Simulation summary

Calculations on gaseous FeCl3⁺ (quintet, cation of: iron trichloride) with B2GP-PLYP-D3(BJ)//ωB97X-D3(BJ) (remark: a ground state's spin is unsure) yield a spin-state electronic energy gap (septet minus quintet) of -0.07 eV.